compound & space group & case & functional & remark & result \\
\hline
SiH3-GeH3 Si-Ge bond oxidation by peracetic acid (PAA) with HF in water, cluster model of SiGe & - & microsolvated by 3 additional waters, 1 M etchant with its components preassociated, oxidation in a single step & ωB97M-V/SMD//B3LYP-D4 & this method missed its lab check & relative Gibbs energy of the pre-reactive complex (25 °C, separated reactants as zero) 26.6 kJ mol⁻¹; relative Gibbs energy of the TS referenced to separated reactants (Si-O forms, Ge-O forms, Si-Ge breaks, O-O breaks, 2 H transfers, 25 °C) 118.4 kJ mol⁻¹; G_rel of the product complex (25 °C, reference: infinitely separated reactants) -409.2 kJ mol⁻¹ \\
the gas-phase protolysis Pt(MeCp)(CH3)2F + HF → Pt(MeCp)(CH3)F2 + CH4 & - & - & PBE0-D3(BJ)//ωB97X-D3(BJ) & the same calculation in ωB97M-V missed its lab check on activation energies; part of the path wasn't followed, so the barrier may be higher & activation enthalpy ΔH‡ at 298 K for the singlet pathway from isolated reactants 141.9 kJ mol⁻¹ \\
Si3N4 on polar-face Al0.25Ga0.75N & - & N atom (bonded to 1 H at 1.02 Å and 2 Si at 1.69 to 1.72 Å; 2.8 Å from the defect's centre; 2.8 Å into the amorphous Si3N4 from the interface at the metal face (0001) of Al0.25Ga0.75N) at an N dangling bond (backed by two Si and one Ga) (charge -1; 1.1 Å into the amorphous Si3N4 from the interface at the metal face (0001) of Al0.25Ga0.75N) in a stack & r2SCAN ΔSCF on HSE06 geometries & atoms' shifts narrowly missed their lab check; one small model of the interface & N 1s core-level shift relative to the same atom in the defect-free structure -0.79 eV \\
In-Ga-O in the amorphous phase (In:Ga at. ratio 3:1) & - & O atom (bonded to 2 In and 1 Ga at 1.85 to 2.14 Å), quenched sample no. 5, free of defects & r2SCAN with semicore states & such values missed their lab check; a learned potential made the glass & nuclear quadrupole coupling constant C_Q of ¹⁷O 5.57 MHz \\
aqueous oxidation of the Ge-Ge bond of GeH-Ge at a corner of a ten-atom cage cut from germanium and capped with H, as on a (111) face (a cluster model of germanium) by HO2⁻ & - & 3 additional explicit water molecules, 1 M etchant, stepwise oxidation & ωB97M-V/SMD//B3LYP-D4 & this method missed its lab check; the change with temperature is unreliable; ωB97M-V's barriers for Ge and SiGe are far above those from measured etch rates & overall free-energy barrier ΔG‡ (80 °C, largest climb from the reactants or any earlier minimum) 128.0 kJ mol⁻¹; log10(k_Eyring/s⁻¹) per bond at 80 °C with 1 mol/L etchant -6.1 \\
Pd2Si & P-62m & freestanding [2-1-10]-oriented nanowire, 0.87 nm in diameter,, 27 atoms per unit cell, composition Pd18Si9, T = 300 K, transport along the wire axis & PBEsol + non-self-consistent spin-orbit coupling on rescaled r2SCAN geometries & not checked against measurements; partly reconstructed from the ideal cut; very sensitive to the Fermi level & ballistic Landauer conductance 3.15 G₀; G_ballistic/A 0.420 ×10¹⁵ S/m²; (G_bal/A)/(G_bal/A)_bulk 1.20; σ/σ_bulk (same constant τ) 0.985 \\
SiCO glass without hydrogen (carbon content 9 at.%, represented by Si42C10O64) & - & reaction Si-C + HBr → Si-Br + H-C of one molecule with one Si-C bond, at one 1.89 Å bond picked as typical, with the attacked Si bonded to 2 O and 2 C, and the leaving C to 4 Si at angles of 82°, 112° and 120° to the bond, at the transition state & r2SCAN+rVV10 & the glass is a bond-switching model & imaginary wavenumber ν̃‡ with the spectator glass atoms fixed 987 cm^-1; Si(attacked)–C(leaving) distance 2.11 Å; Si–Br distance (attacked atom to the molecule's Br) 2.92 Å; distance between the Br of the molecule and the transferred H 1.97 Å; C(leaving)–H(transferred) distance 1.40 Å \\
amorphous SiO2 after drying, with 1.4 free OH/nm² and exposed, strained Si centers & - & C atom (bonded to 2 H, O and C; one of 3 alike) of intact adsorbed (3-aminopropyl)triethoxysilane, at a coverage of 0.69/nm² & PBEsol ΔSCF on r2SCAN+rVV10 geometries & its lab check passed, but had no case like this; one small patch, and a learned potential made the glass; the surface is metastable, as it has a lower form & C 1s binding energy (referenced to the vacuum level of the adsorbate-free surface, calibrated to one measured line) 292.56 eV \\